Task: estimate the LAK on r2SCAN geometries result for an O atom (bonded to 3 Ga and 1 Zn; to 2 Ga and 1 Zn without the defect; 2.51 Å from the defect) at an O vacancy (charge +2; the missing O was bonded to 3 Ga; nearest metals Ga at 1.9 Å, Ga at 2.8 Å, Ga at 2.9 Å, Ga at 3.1 Å and Ga at 3.6 Å) in amorphous Ga-Zn mixed oxide with a molar Ga-to-Zn ratio of 5:1 (remark: such values missed their lab check; a learned potential made the glass; includes a lasting rearrangement of the glass).
Answer: ¹⁷O C_Q 2.89 MHz